Computed values

crystal	symmetry	system	theory	remark	result	experimental value
alpha′-Ag3In	Pm-3m	-	PBE+D3(BJ)	-	mean density of states in a window of roughly ±0.2 eV centred on EF 0.306 states/eV per atom; mean Fermi speed 12.32 10⁵ m/s	-
Bi2Te3 (bismuth(III) telluride)	R-3m, rhombohedral	-	r2SCAN+D3(BJ)	-	calculated min. direct gap 0.454 eV	smallest direct gap 0.18 eV
AlGa2InO6	Cm, monoclinic	-	RPBE+D3	-	calculated max. energy gap near EF 1.984 eV; calculated energy separation between the highest filled and lowest empty states 1.984 eV	-
PtPdSrAs2(110) surface	P4/nmm, tetragonal	8.9 Å thick film	DFT-PBE	doubtful: it includes the strain energy of another functional's geometry	surface formation energy 0.7 J/m²	-
PbSi5	P3m1	Ga substituting for Pb, 1 in 4	DFT (r2SCAN)	doubtful	energy of substitution -1.3 eV	-
Os2ThB2	Fddd, orthorhombic	Ir substitutional on Os, dopant: Ir, 12.5%	DFT (r2SCAN)	-	lattice parameter a 6.541 Å; lattice constant b 9.101 Å; c-axis lattice parameter 10.19 Å; ⟨dNN⟩ (dopant site, 4-fold coordination) 2.152 Å; change in average atomic volume 0.015 %	-
C14 Al2Hf(10-10) surface	-	4.5 Å thick film	DFT-PBE	-	surface formation energy 1.7 J/m²	-
ZrO2	Ccce	neutral O vacancy, under +2% of biaxial strain in the (110) plane, 24-atom cell, Zr-rich	DFT (r2SCAN)	doubtful: it includes the strain energy of another functional's geometry	ΔEf 0.7 eV	-
ordered Ge0.5Si0.5O2	C2, monoclinic	Al substitutional on Si, dopant: Al, 12.5%	DFT (r2SCAN)	-	total spin magnetic moment of the cell 1 μB; maximum local spin moment 0.235 μB	-
ZrSi3O8	Cmmm	(100) surface, 9.1 Å film	HSE06@PBE	-	calculated min. direct gap 3.915 eV	-
ordered Hf0.5Ti0.5O2(010) surface	P21212, orthorhombic	7.6 Å thick film	DFT-PBEsol	-	electron affinity (EA) 3.9 eV	-
SiO2 (silicon dioxide)	Cc, monoclinic	(010) surface plane, 8.8 Å thick film	Vashishta (force field)	-	surface formation energy 0.2 J/m²	SiO2 (phase not stated): mean surface energy 0.307 J/m² (silica)
NiClBr	R3m, rhombohedral	nanosheet, 2L	PBE+D2	-	magnetization M 0.7 μB per atom	-
Ti2CaSrO6(100) surface	I-42m, tetragonal	5.4 Å thick film	DFT-PBE	-	ionization potential (IP) 5.7 eV	-
Al4SiO8(001) surface	C2/m, monoclinic	14.8 Å thick film	DFT (LDA)	-	ionization potential (IP) 6.9 eV	-
Sn2NBr	-	nanosheet	DFT-PBEsol	-	calculated bandgap 0.7 eV	-
SnZrS2Se2	-	nanosheet	DFT-PBEsol	doubtful: the k-mesh, or the interpolation on it, may be too coarse	WF 6.0 eV	-
Co (cobalt)	-	(111)-cut slab, roughly 8 angstroms thick	DFT-PBEsol	-	mean density of states in a window of roughly ±0.2 eV centred on EF 0.756 states/eV per atom; near-EF spin polarization -60.69 %; maximum local spin moment 1.777 μB	-
PdSn	Pnma	(001) surface, 9.4 Å film	DFT-PBE	-	mean density of states in a window of roughly ±0.2 eV centred on EF 0.529 states/eV per atom	-
GaAl2NP2(11-20) surface	P3m1, trigonal	7.3 Å thick film	PET-OMAD-S (machine-learned potential)	-	surface formation energy 0.7 J/m²	-
Al2Zn	P-3m1, trigonal	(0001) biaxial strain ε = -3% (a {111} plane of the underlying cubic structure)	DFT (LDA)	-	mean density of states in a window of roughly ±0.4 eV centred on EF 0.339 states/eV per atom	-
CoNi6	C2/m	(100) surface, 9.9 Å film	DFT-PBEsol	-	mean nearest-neighbour distance 2.400 Å; slab thickness between the outermost nuclei 8.965 Å; shortest interatomic distance d_min 2.353 Å	-
wurtzite MgTe	P63mc	(10-10) surface, 7.9 Å film	PBE+D3(BJ)	-	ionization potential (IP) 5.8 eV	-
RhPd	P4/mmm	(110) surface, 11.5 Å film	revPBE	-	WF 4.9 eV	-
rammelsbergite (nickel diarsenide)	-	(010) surface plane, 8.6 Å thick film	DFT-PBEsol	-	WF 4.9 eV	-
MgBaGe(100) surface	P4/nmm, tetragonal	4.6 Å thick film	DFT-PBEsol	-	surface formation energy 0.6 J/m²	-
ordered GaAs0.75P0.25	P-43m, cubic	-	RPBE	doubtful: it includes the strain energy of another functional's geometry	mixing enthalpy with respect to F-43m GaAs and F-43m GaP 6.829 meV atom⁻¹	-
ordered InP0.6As0.4	Imm2, orthorhombic	Zn substitutional on In (next to 3 As and 1 P), dopant: Zn, 10%	DFT-PBE	-	lattice parameter a 4.239 Å; lattice constant b 21.22 Å; c-axis lattice parameter 5.954 Å; ⟨dNN⟩ (dopant site, 4-fold coordination) 2.465 Å; change in average atomic volume -2.609 %	-
MoWS2Te2	Cm, monoclinic	nanosheet, 2L	rev-vdW-DF2	-	ionization potential (IP) 5.2 eV	-
Al2GaInZn2O8	C2/m, monoclinic	-	DFT-PBEsol	-	formation energy -2.2 eV atom⁻¹	-
FeCdBr4	-	nanosheet	DFT-PBE	-	magnetization M 0.7 μB per atom	-
Al3InGa2P3As3	Cm	-	GFN1-xTB (tight binding)	-	G_Hill 28.62 GPa; VRH-averaged elastic modulus E 74.47 GPa; highest Γ-point phonon frequency of the simulation cell 390.7 cm-1; mixing enthalpy with respect to R3m AlGaPAs and R3m AlInPAs -41.91 meV atom⁻¹; Voigt-Reuss-Hill Poisson ratio ν_VRH 0.301; empirically estimated Vickers hardness 4.322 GPa	-